Calculated properties

MACE-MPA-0 (machine-learned potential) gives zirconium incorporated on the hafnium sublattice (ZrHf) (site 1 of 3) in trigonal Nb$_{2}$TaHf$_{3}$N$_{6}$ (P3m1, no. 156) (1/12 substitution) a substitution energy E$_{sub}$ of 0.20 eV.
PET-OMat-S (machine-learned potential) gives a neutral missing germanium atom (VGe) in rhombohedral GeSb$_{2}$Te$_{4}$ (R3m, no. 160) (28-atom supercell, referenced to the pure elements) (remark: doubtful: it includes the strain energy of another functional's geometry) a defect formation energy of 0.71 eV.
PBE+D3 predicts that the (010) facet of monoclinic BaSeS (Cc, no. 9) (film thickness 7.2 Å) has a CBM depth below vacuum of 2.58 eV.
PBE0@PBE predicts that the (100) facet of orthorhombic GaB$_{2}$As$_{3}$ (Imm2, no. 44) (film thickness 5.4 Å) has a computed electronic band gap of 1.22 eV.
r²SCAN gives monoclinic ordered Ta$_{0.5}$Nb$_{0.5}$N (Pm, no. 6) an a-axis length of 5.219 Å, a cell parameter along the b axis of 2.909 Å, a c of 9.041 Å, a density of 10.96 g/cm³, an avg. NN distance r$_{NN}$ of 2.081 Å and an angle between the a and c axes of the conventional cell of 90.01 degrees.
SevenNet-0 (machine-learned potential) gives monoclinic AlIn$_{2}$Cu$_{3}$O$_{6}$ (C2/m, no. 12) a lowest optical phonon frequency at Γ (imaginary shown as negative) of 61.45 cm⁻¹.
r²SCAN predicts that mercury incorporated on the indium sublattice (HgIn) in a sheet of ordered In$_{0.5}$Ga$_{0.5}$Se (1/8 substitution) has an a-axis length of 3.897 Å, a cell parameter along the b axis of 10.50 Å, a z$_{max}$ − z$_{min}$ of the atomic positions of 3.389 Å, an avg. dopant–NN distance (4 neighbors) of 2.781 Å and a relative change in area per atom of -0.349 %.
GGA-PBEsol predicts that gallium incorporated on the aluminum sublattice (GaAl) (next to 12 Al) in tetragonal Al$_{7}$Ni (I4/mmm, no. 139) (14.3% Ga substitution) has an a-axis length of 3.921 Å, a c of 15.65 Å, an avg. dopant–NN distance (12 neighbors) of 2.843 Å and a relative change in mean atomic volume of 0.471 %.